A neutral Co$_{\mathrm{Cr}}$ center in Co$_2$CrTi in P4/mmm, #123 (32-atom cell) was studied in r²SCAN+rVV10 (remark: doubtful), where its DOS near E$_F$ (about ±0.4 eV) equals 0.491 states/eV per atom, its DOS spin polarization near E$_F$ equals 42.95 %, its total magnetic moment per cell equals 33.01 Bohr magnetons and its largest local spin magnetic moment μ$_{spin}$ equals 2.539 Bohr magnetons.
Cd$_3$Mg$_2$S$_4$Se (010) in Imm2, #44 (8.2 Å film) was studied in r2SCAN, where its IP equals 6.06 eV.
CoFePBr in Pmm2, #25 was studied in rev-vdW-DF2, where its DOS near E$_F$ (about ±0.2 eV) equals 0.696 states/eV per atom and its mean magnitude of the group velocity on the Fermi surface equals 2.238 10⁵ m/s.
Mg2MnNi3 in P63/mmc was studied in PET-OMat-S (machine-learned potential), where its elastic constant C$_{44}$ equals 46.42 GPa, its ν$_H$ equals 0.214, its polycrystalline longitudinal sound velocity equals 5.402 km/s, its polycrystalline transverse sound velocity equals 3.259 km/s and its Debye characteristic temperature from elastic data equals 449.9 K.
A neutral v$_{\mathrm{Ni}}$ center (next to 1 Ni and 11 Pt) in Ni$_3$Pt$_{13}$ in Amm2, #38 (32-atom cell) was studied in PBEsol, where its DOS near E$_F$ (about ±0.4 eV) equals 1.492 states/eV per atom, its DOS spin polarization near E$_F$ equals -18.11 %, its total magnetic moment per cell equals 8.568 Bohr magnetons and its largest local spin magnetic moment μ$_{spin}$ equals 0.858 Bohr magnetons.
Within r2SCAN, a neutral v$_{\mathrm{Ru}}$ center (next to 8 Hf) in Ru$_4$ZrHf$_3$ in Pmmm, #47 (32-atom cell) is found to have an avg. 1NN radial relaxation around the defect (+ outward, − inward) of -0.050 angstrom and a greatest distance moved by any host atom of 0.054 angstrom.
Within r2SCAN, a Sr$_{\mathrm{Ca}}$ center (14-fold site) in Sn$_3$Ca$_9$O$_2$ in P$\bar{3}$m1, #164 (1 in 18) is found to have a cell parameter a of 6.931 angstrom, a lattice constant c of 8.491 angstrom, a ⟨d⟩ from the doped site to its 2 NNs of 2.547 angstrom and an atomic volume change ΔΩ/Ω$_0$ of 1.352 %.
Within rVV10, a sheet of MnPSe4 in C2/m (1 layer) is found to have a total magnetic moment per atom of 0.38 μB per atom.